Computed values

Ni2ZrGa [P63/mmc] / DFT-r2SCAN / mean Bader basin volume (Ni): 14.7 Å³ / mean Bader basin volume (Zr): 13.5 Å³ / mean Bader basin volume (Ga): 14.7 Å³
Y<sub>4</sub>Pt<sub>2</sub>In<sub>5</sub> [P2/m, monoclinic] / DFT-r2SCAN / mean Bader basin volume (Y): 16.3 Å³ / mean Bader basin volume (Pt): 26.6 Å³ / mean Bader basin volume (In): 30.0 Å³
C<sub>4</sub>H<sub>9</sub>N<sub>3</sub>O<sub>2</sub> [P2<sub>1</sub>/c, monoclinic] / r2SCAN+rVV10 / mean Bader basin volume (C): 6.5 Å³ / mean Bader basin volume (H): 4.5 Å³ / mean Bader basin volume (O): 17.0 Å³ / mean Bader basin volume (N): 15.4 Å³
VRuIrZn [F-43m, cubic] / DFT-r2SCAN / mean Bader basin volume (V): 8.8 Å³ / mean Bader basin volume (Ru): 15.9 Å³ / mean Bader basin volume (Ir): 18.8 Å³ / mean Bader basin volume (Zn): 9.9 Å³
Ca<sub>3</sub>MoO<sub>6</sub> [R-3, rhombohedral] / DFT-r2SCAN / mean Bader basin volume (Ca): 12.0 Å³ / mean Bader basin volume (Mo): 8.4 Å³ / mean Bader basin volume (O): 15.6 Å³
Sr<sub>2</sub>Ir<sub>4</sub>GaSi<sub>3</sub> [P-4m2, tetragonal] / DFT-r2SCAN / mean Bader basin volume (Sr): 16.2 Å³ / mean Bader basin volume (Ir): 24.0 Å³ / mean Bader basin volume (Ga): 13.0 Å³ / mean Bader basin volume (Si): 12.3 Å³
Mg<sub>3</sub>PdZn [C2/m, monoclinic] / DFT-r2SCAN / mean Bader basin volume (Mg): 7.0 Å³ / mean Bader basin volume (Pd): 36.5 Å³ / mean Bader basin volume (Zn): 30.0 Å³
Mg<sub>2</sub>InGa [Fm-3m, cubic] / DFT-r2SCAN / mean Bader basin volume (Mg): 7.2 Å³ / mean Bader basin volume (In): 37.8 Å³ / mean Bader basin volume (Ga): 31.3 Å³